Calculated properties

formula; symmetry; method; reflectance at 450 nm [%]; reflectance at 550 nm [%]; reflectance at 633 nm [%]; reflectance at 650 nm [%]
Sr2PdGa10; I4/mmm; r²SCAN; 58; 58; 58; 57